[PET-OMAD-S (machine-learned potential)] Cu₂MgGeSe₄ [#121]: enthalpy of formation = -0.47 eV atom⁻¹
[PET-MAD-S 1.6 (machine-learned potential)] Hg₂AgBS₄ [#31]: enthalpy of formation = -0.31 eV atom⁻¹